When skutterudite CeP₁₂Ru₄ is calculated with OFR2, the energy of formation is -0.73 eV per atom.
We ran vdW-DF2 on cubic CsPbCl3 [Pm-3m] and found that its energy of formation is -1.80 eV per atom.